Simulation summary

With EAM (force field), we obtain for NiPtAl (space group #62) a shear modulus (Hill average) of 48.34 GPa, a Young's modulus (Hill average) of 132.3 GPa, a highest zone-centre vibration of the computed cell of 310.7 cm⁻¹, an energy of mixing from Pt2Al and Ni2Al in the Pnma structure of -56.51 meV/atom, a Poisson's ratio (Hill average) of 0.368 and a longitudinal speed of sound in a polycrystal of 4.513 km/s. Calculations on MgSiSbAs (space group #24) with r²SCAN yield a shear modulus (Hill average) of 26.86 GPa, a Young's modulus (Hill average) of 69.32 GPa, a Poisson's ratio (Hill average) of 0.290, a longitudinal speed of sound in a polycrystal of 4.837 km/s, a transverse speed of sound in a polycrystal of 2.629 km/s and an elastic Debye temperature of 292.5 K. With PET-MAD-S 1.6 (machine-learned potential), we obtain for BaZn2AlGa4 (space group #71) a shear modulus (Hill average) of 27.93 GPa, a Young's modulus (Hill average) of 71.61 GPa, a highest zone-centre vibration of the computed cell of 317.6 cm⁻¹, a Poisson's ratio (Hill average) of 0.282, a longitudinal speed of sound in a polycrystal of 3.934 km/s and a transverse speed of sound in a polycrystal of 2.169 km/s. Calculations on Zr4ZnCdO (space group P-1) with SevenNet-0 (machine-learned potential) (remark: doubtful: it relaxed to a cell whose proportions differ from the given one's by over 8%) yield a shear modulus (Hill average) of 34.67 GPa, a Young's modulus (Hill average) of 89.82 GPa, a highest zone-centre vibration of the computed cell of 341.7 cm⁻¹, an energy of mixing from Zr4Zn2O and Zr4Cd2O in the C2/m structure of 15.43 meV/atom, a Poisson's ratio (Hill average) of 0.295 and a longitudinal speed of sound in a polycrystal of 4.140 km/s.